Simulation summary

wurtzite magnesium telluride, +3% shear deformation between [112̄0] and [0001] by r2SCAN => lowest ω_opt(Γ) (< 0 if imaginary) 41.92 cm-1, mean κ_lat (T = 300 K) 15.59 W/m-K, 300 K lattice thermal conductivity (LTC) transverse to the c axis 14.88 W/m-K, phonon thermal conductivity along the c-axis at 300 K 17.02 W/m-K, lattice thermal conductivity (κ_xx + κ_yy + κ_zz)/3 at 300 K with one isotope per element 16.50 W/m-K
BaPbGa₂Al₂Se₈ (P422) by PET-MAD-S 1.6 (machine-learned potential) => maximum phonon frequency at Γ (simulation cell) 400.9 cm-1, ΔE_mix vs. P4/nbm PbGaAlSe₄ and P4/nbm BaGaAlSe₄ 4.411 meV per atom
Ta2Nb2AsP3 (Cm) by PBEsol => cell volume per atom 15.9 A^3/atom
ZrIrCoAl (F4̄3m) by PBEsol => stiffness matrix element C12 161.6 GPa, stiffness matrix element C44 96.55 GPa, maximum site-projected spin moment 0.952 μB, polycrystalline Poisson's ratio ν (Hill average) 0.328, speed of sound (longitudinal, polycrystalline) 5.388 km/s, isotropic aggregate V_S 2.729 km/s
YCo2Ge2 (I4/mmm), +3% biaxial strain in the (001) plane by r2SCAN (remark: without LO-TO splitting) => highest-frequency Γ mode without LO–TO splitting 280 cm-1
Rb6OTe2 (Fm-3m) by r2SCAN+D3(BJ)-ATM => lowest ω_opt(Γ) (< 0 if imaginary) 33.97 cm-1, average electronic part of the relative permittivity 3.885, direction-averaged n(0) 1.971, optical birefringence (extraordinary minus ordinary) 0.000
Ti₂Rh (I4/mmm), biaxially strained by -3.6% in the (001) plane by r2SCAN => lowest ω_opt(Γ) (< 0 if imaginary) 182.3 cm-1
B₆O (boron suboxide) (R3̄m), at a pressure of 6 GPa by r2SCAN => lowest ω_opt(Γ) (< 0 if imaginary) 389.1 cm-1, mean κ_lat (T = 300 K) 278.8 W/m-K, 300 K lattice thermal conductivity (LTC) transverse to the c axis 306.0 W/m-K, phonon thermal conductivity along the c-axis at 300 K 224.5 W/m-K, lattice thermal conductivity (κ_xx + κ_yy + κ_zz)/3 at 300 K with one isotope per element 322.2 W/m-K
β-lithium nitride (P6₃/mmc) by rev-vdW-DF2 => theoretical direct gap E_g,dir 2.245 eV
In₅NP₄ (I4̄) by PBEsol => Debye characteristic temperature from elastic data 302.5 K
Ba₄SrN₂S₂ (C2/m) by PBEsol (remark: doubtful) => hole conductivity effective mass (directional harmonic mean) 1.487 m_e
MgGa₂Se₄ (magnesium gallium selenide) (P4̄2m) by PBEsol => bulk modulus K 41 GPa